Calculations on clinopyroxene NaScGe2O6 with the study of doping limits (r²SCAN, against HSE06's band edges) yield a n-type doping limit below the conduction-band bottom of 0.81 eV and a p-type doping limit above the valence-band top of 1.70 eV.
Calculations on Li3Sc(BO3)2 (P21/c, #14) (element: Li) with SCAN yield a change of the cell's net moment with one Li atom removed of 1 μB.